Formula	Space group	Functional	Volume [Å³/atom]
SbXeF9	P1	r2SCAN+D4	15